Computed values

As measured, CdSiP2 (I-42d) has a density of 3.97 g/cm³ (chalcopyrite, pycnometric).
Task: estimate the r²SCAN result for CdSiP2 (space group I-42d).
Answer: density 3.97 g/cc, energy relative to competing phases -114 meV/atom and atomization energy per atom 3.42 eV atom⁻¹

Q: What does r²SCAN give for Er2HfS5 (space group C2/m)?
A: The density is 5.57 g/cc and the energy relative to competing phases is 33 meV/atom.

Task: estimate the r²SCAN+U result for Tl₃CuO₂ (space group P2₁/c, No. 14).
Answer: density 8.46 g/cc and energy relative to competing phases 34 meV/atom

Task: estimate the r²SCAN result for Ra3La(BO3)3 (space group R-3).
Answer: density 6.46 g/cc, energy relative to competing phases -17 meV/atom and atomization energy per atom 6.34 eV atom⁻¹

Q: What does r²SCAN+rVV10 give for ordered Ge₀.₈Si₀.₂Te (space group R3m, No. 160)?
A: The density is 5.88 g/cc, the atomization energy per atom is 3.36 eV atom⁻¹ and the density of states at the Fermi level is 0.068 per eV per atom.

Task: estimate the r²SCAN result for Ba7Zr6TiO21 (space group R-3).
Answer: density 6.17 g/cc and atomization energy per atom 6.79 eV atom⁻¹

Q: What does r²SCAN+rVV10 give for NaMgPdAgBiSb (space group R3m, No. 160)?
A: The density is 7.12 g/cc, the atomization energy per atom is 2.98 eV atom⁻¹ and the density of states at the Fermi level is 0.46 per eV per atom.

Task: estimate the r²SCAN result for MgVRu2 (space group Fm-3m).
Answer: density 8.36 g/cc, energy relative to competing phases 90 meV/atom, atomization energy per atom 4.95 eV atom⁻¹ and density of states at the Fermi level 0.83 per eV per atom

Q: What does r²SCAN give for CaTa₆O₁₂ (space group Imm2, No. 44)?
A: The density is 9.29 g/cc, the energy relative to competing phases is -24 meV/atom, the atomization energy per atom is 7.38 eV atom⁻¹ and the density of states at the Fermi level is 0.14 per eV per atom.

Task: estimate the r²SCAN result for LiIn₃AlSnSb₃ (space group Cm, No. 8).
Answer: density 5.18 g/cc, energy relative to competing phases 25 meV/atom and atomization energy per atom 2.82 eV atom⁻¹

Task: estimate the r²SCAN+U result for Tl₃Cu₂V₂O₈ (space group P1̄, No. 2).
Answer: density 6.47 g/cc

Q: What does r²SCAN+rVV10 give for LiMgAgSi (space group F4̄3m, No. 216)?
A: The density is 4.40 g/cc, the energy relative to competing phases is 95 meV/atom, the atomization energy per atom is 2.98 eV atom⁻¹ and the density of states at the Fermi level is 0.05 per eV per atom.

Task: estimate the r²SCAN result for LiSiAsO₅ (space group P1̄, No. 2).
Answer: density 3.99 g/cc, energy relative to competing phases 146 meV/atom and atomization energy per atom 4.97 eV atom⁻¹

Q: What does r²SCAN+rVV10 give for Sn₂SbTe₂ (space group R3m, No. 160)?
A: The density is 6.40 g/cc, the energy relative to competing phases is 14 meV/atom and the atomization energy per atom is 3.16 eV atom⁻¹.

Q: What does r²SCAN+rVV10 give for Li₄ZnP₂ (space group R3m, No. 160)?
A: The density is 2.63 g/cc, the energy relative to competing phases is 24 meV/atom and the atomization energy per atom is 2.88 eV atom⁻¹.

Q: What does r²SCAN give for Mg₂W₃O₈ (space group P2₁3, No. 198)?
A: The density is 7.87 g/cc, the energy relative to competing phases is 147 meV/atom and the atomization energy per atom is 6.15 eV atom⁻¹.

Q: What does r²SCAN give for MgTc2B2 (space group P4/mbm)?
A: The density is 7.58 g/cc, the energy relative to competing phases is -43 meV/atom, the atomization energy per atom is 5.70 eV atom⁻¹ and the density of states at the Fermi level is 0.11 per eV per atom.

When Mg3Sb2 (P-3m1) is measured, the density is 4.088 g/cm³ (α).
Q: What does r²SCAN give for Mg3Sb2 (space group P-3m1)?
A: The density is 4.01 g/cc, the energy relative to competing phases is 21 meV/atom and the atomization energy per atom is 2.54 eV atom⁻¹.

Q: What does r²SCAN+rVV10 give for Sr₂ZnSb₂ (space group Pm, No. 6)?
A: The density is 5.19 g/cc, the energy relative to competing phases is 27 meV/atom, the atomization energy per atom is 3.22 eV atom⁻¹ and the density of states at the Fermi level is 0.04 per eV per atom.

Task: estimate the r²SCAN+rVV10 result for PtHfS₄ (space group P2/m, No. 10).
Answer: density 6.72 g/cc, energy relative to competing phases 92 meV/atom and atomization energy per atom 5.22 eV atom⁻¹

Task: estimate the GGA-PBEsol result for gallium niobate (space group I4₁md, No. 109).
Answer: density 5.78 g/cc and energy relative to competing phases 57 meV/atom

Task: estimate the r²SCAN result for Zr₂TiGeO₈ (space group I4̄2m, No. 121).
Answer: density 5.73 g/cc, energy relative to competing phases 93 meV/atom and atomization energy per atom 6.63 eV atom⁻¹

Experiment gives Zr3Al2 (P42/mnm) a density of 5.34 g/cm³ (X-ray density).
Q: What does r²SCAN give for Zr3Al2 (space group P42/mnm)?
A: The density is 5.31 g/cc, the energy relative to competing phases is 37 meV/atom, the atomization energy per atom is 5.29 eV atom⁻¹ and the density of states at the Fermi level is 0.96 per eV per atom.

Task: estimate the r²SCAN+rVV10 result for Rb2AuAs (space group Cmcm).
Answer: density 5.75 g/cc, energy relative to competing phases -52 meV/atom and atomization energy per atom 2.70 eV atom⁻¹

Measurements on CaTiO3 (orthorhombic phase II, Pnma) find a density of 4.1 g/cm³ (298 K).
Q: What does r²SCAN give for calcium titanate (space group R3c, No. 161)?
A: The density is 3.98 g/cc, the energy relative to competing phases is 10 meV/atom and the atomization energy per atom is 6.50 eV atom⁻¹.

Q: What does r²SCAN+U give for CuRhO2 (space group P63/mmc)?
A: The density is 7.02 g/cc.

Q: What does r²SCAN give for Ca₃B₇C₁₃ (space group Pmm2, No. 25)?
A: The density is 2.20 g/cc, the energy relative to competing phases is 60 meV/atom, the atomization energy per atom is 6.70 eV atom⁻¹ and the density of states at the Fermi level is 0.16 per eV per atom.

Q: What does r²SCAN give for La4Nb4W5O27 (space group Cmmm)?
A: The density is 6.91 g/cc, the atomization energy per atom is 6.79 eV atom⁻¹ and the density of states at the Fermi level is 0.237 per eV per atom.

Task: estimate the r²SCAN result for ordered Zr₀.₂₅Ti₀.₇₅ (space group P6/mmm, No. 191).
Answer: density 5.13 g/cc, energy relative to competing phases 34 meV/atom, atomization energy per atom 4.90 eV atom⁻¹ and density of states at the Fermi level 0.76 per eV per atom

Q: What does r²SCAN give for Sc₇ZrNb₂N₁₀ (space group R3̄m, No. 166)?
A: The density is 5.44 g/cc, the energy relative to competing phases is 17 meV/atom, the atomization energy per atom is 6.76 eV atom⁻¹ and the density of states at the Fermi level is 0.07 per eV per atom.

In experiments on GaSbO4 (rutile, P42/mnm), the density is 6.54 g/cm³.
Task: estimate the r²SCAN result for gallium antimonate (space group Cmmm, No. 65).
Answer: density 6.53 g/cc, energy relative to competing phases -100 meV/atom and atomization energy per atom 4.54 eV atom⁻¹

Experiment gives IrAsSe (pyrite-type derivative) a density of 10.97 g/cm³ (298 K, X-ray density).
Task: estimate the r²SCAN+rVV10 result for IrAsSe (space group Pca2₁, No. 29) (no spin).
Answer: density 10.89 g/cc and atomization energy per atom 5.08 eV atom⁻¹